Calculated properties

[RPBE + harmonic transition-state theory on rescaled r²SCAN geometries and vibrations] rhodium aluminide (RhAl) (Pm-3m), argon hopping between interstitial positions (remark: not checked against measurements; the small cell strains the interstitial, raising its energy; the small cell strains the saddle, raising its energy; a lower path may have been missed; most of the impurity would be trapped at vacancies, so a measured diffusivity would be lower): log10 of the diffusion coefficient in m²/s at 100 °C = -9.4, log10 of the diffusion coefficient in m²/s at 400 °C = -8.4, log10 of the diffusion coefficient in m²/s at 800 °C = -7.9, apparent activation energy of the diffusion coefficient at 400 °C = 0.17 eV, log10 D_0 (D_0 in m²/s, T = 400 °C) = -7.1
[RPBE + harmonic transition-state theory on rescaled r²SCAN geometries and vibrations] PtAl2 (Fm-3m), P migration by the interstitial mechanism, at rest P takes a site of Pt and pushes that atom out (remark: not checked against measurements; the lowest interstitial has a host atom off its site, which may take a high barrier to reach; in the undisturbed crystal it would dissolve less, bind to vacancies much more strongly and perhaps move faster; reaching this path from the most stable site may cost more): log10 of the diffusion coefficient in m²/s at 100 °C = -31.9, log10 of the diffusion coefficient in m²/s at 400 °C = -20.6, log10 of the diffusion coefficient in m²/s at 800 °C = -15.4, apparent activation energy of the diffusion coefficient at 400 °C = 1.88 eV, log10 D_0 (D_0 in m²/s, T = 400 °C) = -6.5
[r²SCAN+rVV10 + harmonic transition-state theory on rescaled r²SCAN geometries and vibrations] AuAl2 (Fm-3m), S migration by the interstitial mechanism, at rest S takes a site of Au and pushes that atom out (remark: not checked against measurements; the lowest interstitial has a host atom off its site, which may take a high barrier to reach; in the undisturbed crystal it would dissolve less, bind to vacancies more strongly and perhaps move faster; most of the impurity would be trapped at vacancies, so a measured diffusivity would be lower): log10 of the diffusion coefficient in m²/s at 100 °C = -17.4, log10 of the diffusion coefficient in m²/s at 400 °C = -12.2, log10 of the diffusion coefficient in m²/s at 800 °C = -9.8, apparent activation energy of the diffusion coefficient at 400 °C = 0.86 eV, log10 D_0 (D_0 in m²/s, T = 400 °C) = -5.8
[r²SCAN+rVV10 + harmonic transition-state theory on rescaled r²SCAN geometries and vibrations] ruthenium dioxide (RuO2) (P4_2/mnm), phosphorus hopping between interstitial positions, slowest axis ∥ [001] (remark: not checked against measurements; run without spin, though r2SCAN would give the crystal moments; one saddle of the network is mostly a move of host atoms, with an assumed prefactor; a lower path may have been missed; most of the impurity would be trapped at vacancies, so a measured diffusivity would be lower): log10 of the diffusion coefficient in m²/s at 100 °C = -31.0, log10 of the diffusion coefficient in m²/s at 400 °C = -20.4, log10 of the diffusion coefficient in m²/s at 800 °C = -15.5, apparent activation energy of the diffusion coefficient at 400 °C = 1.76 eV, log10 D_0 (D_0 in m²/s, T = 400 °C) = -7.3
[r²SCAN + harmonic transition-state theory] tungsten disilicide (WSi2) (I4/mmm), fluorine hopping between interstitial positions, along the fastest diffusion direction, in the (001) plane (remark: not checked against measurements; most of the impurity would be trapped at vacancies, so a measured diffusivity would be lower): log10 of the diffusion coefficient in m²/s at 100 °C = -12.3, log10 of the diffusion coefficient in m²/s at 400 °C = -9.8, log10 of the diffusion coefficient in m²/s at 800 °C = -8.7, apparent activation energy of the diffusion coefficient at 400 °C = 0.41 eV, log10 D_0 (D_0 in m²/s, T = 400 °C) = -6.8
[r²SCAN+rVV10 + harmonic transition-state theory on rescaled r²SCAN geometries and vibrations] CoTi (Pm-3m), C migration by the interstitial mechanism (remark: not checked against measurements; run without spin, though r2SCAN and PBEsol would make the crystal ferromagnetic; the whole cell distorts at a saddle, so it may depend much on the cell's size; reaching this path from the most stable site may cost more): log10 of the diffusion coefficient in m²/s at 100 °C = -22.2, log10 of the diffusion coefficient in m²/s at 400 °C = -14.7, log10 of the diffusion coefficient in m²/s at 800 °C = -11.2, apparent activation energy of the diffusion coefficient at 400 °C = 1.25 eV, log10 D_0 (D_0 in m²/s, T = 400 °C) = -5.3
[r²SCAN + harmonic transition-state theory] excess fluorine atom in a-Ti47N33O20, avg. over cells, w/o tunneling (remark: not checked against measurements; a site's energy may be too low, if the glass itself settled; a most stable site has a host atom moved to another place, and a lower one may have been missed; the glass itself settled at a site, which makes this unsure; the glass itself settled at a saddle, which makes this unsure; a cell of the glass isn't fully settled; the settled glass's own saddles weren't calculated, which makes the barrier unsure; for H in metallic glasses such barriers are mostly above the measured ones; a learned potential made the glass; may be off by several orders of magnitude): log10 of the diffusion coefficient in m²/s at 25 °C = -52.2, log10 of the diffusion coefficient in m²/s at 100 °C = -43.1, log10 of the diffusion coefficient in m²/s at 400 °C = -27.0
[PBEsol + harmonic transition-state theory on rescaled r²SCAN geometries and vibrations] dinickel silicide (Ni2Si) (Pnma), phosphorus hopping between interstitial positions, P on the Si site with that atom kicked out in the ground state, along the fastest diffusion direction, [010] (remark: not checked against measurements; the lowest interstitial has a host atom off its site, which may take a high barrier to reach; in the undisturbed crystal it would dissolve less, bind to vacancies more strongly and perhaps move faster; the small cell strains the saddle, raising its energy; most of the impurity would be trapped at vacancies, so a measured diffusivity would be lower; reaching this path from the most stable site may cost more): log10 of the diffusion coefficient in m²/s at 100 °C = -18.3, log10 of the diffusion coefficient in m²/s at 400 °C = -12.9, log10 of the diffusion coefficient in m²/s at 800 °C = -10.3, apparent activation energy of the diffusion coefficient at 400 °C = 0.92 eV, log10 D_0 (D_0 in m²/s, T = 400 °C) = -6.0
[PBEsol + harmonic transition-state theory on rescaled r²SCAN geometries and vibrations] zirconium disilicide (ZrSi2) (Cmcm), phosphorus hopping between interstitial positions, P on the Si site with that atom kicked out in the ground state, along the fastest diffusion direction, [100] (remark: not checked against measurements; one saddle of the network is mostly a move of host atoms, with an assumed prefactor; a lower path may have been missed; most of the impurity would be trapped at vacancies, so a measured diffusivity would be lower): log10 of the diffusion coefficient in m²/s at 100 °C = -20.2, log10 of the diffusion coefficient in m²/s at 400 °C = -14.2, log10 of the diffusion coefficient in m²/s at 800 °C = -11.5, apparent activation energy of the diffusion coefficient at 400 °C = 0.98 eV, log10 D_0 (D_0 in m²/s, T = 400 °C) = -6.9
[r²SCAN+rVV10 + harmonic transition-state theory on rescaled r²SCAN geometries and vibrations] RuTi (Pm-3m), oxygen hopping between interstitial positions (remark: not checked against measurements): log10 of the diffusion coefficient in m²/s at 100 °C = -31.9, log10 of the diffusion coefficient in m²/s at 400 °C = -20.5, log10 of the diffusion coefficient in m²/s at 800 °C = -15.2, apparent activation energy of the diffusion coefficient at 400 °C = 1.90 eV, log10 D_0 (D_0 in m²/s, T = 400 °C) = -6.3
[PBEsol + harmonic transition-state theory on rescaled r²SCAN geometries and vibrations] molybdenum mononitride (MoN) (Pnma), fluorine hopping between interstitial positions, slowest axis ∥ [100] (remark: not checked against measurements; the small cell strains the saddle, raising its energy; most of the impurity would be trapped at vacancies, so a measured diffusivity would be lower): log10 of the diffusion coefficient in m²/s at 100 °C = -42.0, log10 of the diffusion coefficient in m²/s at 400 °C = -25.8, log10 of the diffusion coefficient in m²/s at 800 °C = -18.3, apparent activation energy of the diffusion coefficient at 400 °C = 2.69 eV, log10 D_0 (D_0 in m²/s, T = 400 °C) = -5.7
[RPBE + harmonic transition-state theory on rescaled r²SCAN geometries and vibrations] pentatitanium trisilicide (Ti5Si3) (P6_3/mcm), fluorine hopping between interstitial positions, along the slowest direction, in the (001) plane (remark: not checked against measurements): log10 of the diffusion coefficient in m²/s at 100 °C = -60.3, log10 of the diffusion coefficient in m²/s at 400 °C = -35.9, log10 of the diffusion coefficient in m²/s at 800 °C = -24.6, apparent activation energy of the diffusion coefficient at 400 °C = 4.05 eV, log10 D_0 (D_0 in m²/s, T = 400 °C) = -5.6
[RPBE + harmonic transition-state theory on rescaled r²SCAN geometries and vibrations] titanium disilicide (TiSi2) (Cmcm), carbon hopping between interstitial positions, fastest direction: [001] (remark: not checked against measurements; most of the impurity would be trapped at vacancies, so a measured diffusivity would be lower): log10 of the diffusion coefficient in m²/s at 100 °C = -27.0, log10 of the diffusion coefficient in m²/s at 400 °C = -17.6, log10 of the diffusion coefficient in m²/s at 800 °C = -13.2, apparent activation energy of the diffusion coefficient at 400 °C = 1.57 eV, log10 D_0 (D_0 in m²/s, T = 400 °C) = -5.8
[r²SCAN + harmonic transition-state theory] excess nitrogen atom in a-Ru37Ta37N26, avg. over cells, w/o tunneling (remark: not checked against measurements; exchange with the host's own atoms wasn't searched, and may be easier; for H in metallic glasses such barriers are mostly above the measured ones; a learned potential made the glass; may be off by several orders of magnitude): log10 of the diffusion coefficient in m²/s at 25 °C = -43.4, log10 of the diffusion coefficient in m²/s at 100 °C = -36.0, log10 of the diffusion coefficient in m²/s at 400 °C = -22.8